HgSnF8 (Cmmm) by HSE → calculated direct band gap 3.15 eV
hexagonal lithium niobite (LiNbO2) (#194) by HSE → calculated direct band gap 2.44 eV, mass per unit volume 5.81 g/cm³
triclinic HfTaTeI7 (#2) by HSE → calculated direct band gap 0.98 eV
rhombohedral ordered K0.5Na0.5LuTe2 (#166) by HSE → calculated direct band gap 3.17 eV
CsCuAl2S4 (Pma2) by HSE → calculated direct band gap 3.50 eV, mass per unit volume 2.91 g/cm³, energy above the lowest-energy combination of other phases 93 meV/atom
Li2SrGeO4 (I-42m) by HSE → calculated direct band gap 6.14 eV, mass per unit volume 4.21 g/cm³, energy above the lowest-energy combination of other phases 8 meV/atom
Tl2Hg6Te7 (P42nm) by r²SCAN → calculated direct band gap 0.93 eV
orthorhombic AgAl3Te5 (#20) by HSE → calculated direct band gap 1.51 eV
CaFeO3 (P21/c) by HSE → calculated direct band gap 1.55 eV, mass per unit volume 4.51 g/cm³
cation-ordered orthorhombic zinc titanium nitride by HSE → calculated direct band gap 4.05 eV, mass per unit volume 4.89 g/cm³
TlPt2Se3 (P-3m1) by HSE → calculated direct band gap 1.12 eV
RbAlS2 (C2/c) by HSEsol → calculated direct band gap 4.36 eV, mass per unit volume 2.64 g/cm³, energy above the lowest-energy combination of other phases 20 meV/atom
orthorhombic Au2SnBr2F4 (#69) by HSE → calculated direct band gap 0.30 eV
rhombohedral Ra2SbBr (#166) by HSEsol → calculated direct band gap 1.60 eV, mass per unit volume 6.06 g/cm³, energy above the lowest-energy combination of other phases 11 meV/atom
triclinic Cu3Mo2Cl9 (#1) by r²SCAN+rVV10 → calculated direct band gap 1.76 eV
cubic Cs2KMoF6 (#225) by r²SCAN+U → calculated direct band gap 4.58 eV
orthorhombic BaEr2Se4 (#62) by HSEsol (remark: 4f levels left out) → calculated direct band gap 1.96 eV
cubic K2LiIrF6 (#225) by HSE → calculated direct band gap 4.60 eV
rock-salt SrS (Fm-3m) by HSE → calculated direct band gap 3.98 eV, mass per unit volume 3.62 g/cm³, energy above the lowest-energy combination of other phases -360 meV/atom; vs experiment: smallest direct gap 4.83 eV (NaCl type, single crystal, 2 K, direct gap at X point), density 3.7 g/cm³ (cubic, 288 K)
tetragonal perovskite lead titanium oxide by r²SCANh → calculated direct band gap 3.99 eV, mass per unit volume 7.64 g/cm³, energy above the lowest-energy combination of other phases -22 meV/atom; vs experiment: density 7.96 g/cm³
tetragonal Rb3Co4O8 (#81) by r²SCAN+U → calculated direct band gap 1.03 eV
tetragonal NaLiS (#129) by HSE → calculated direct band gap 4.28 eV
NaLuHgF6 (P-62c) by PBE0 → calculated direct band gap 5.71 eV, mass per unit volume 7.81 g/cm³
LiAlS2 (I-42d) by r²SCANh → calculated direct band gap 4.42 eV, mass per unit volume 2.02 g/cm³, energy above the lowest-energy combination of other phases 54 meV/atom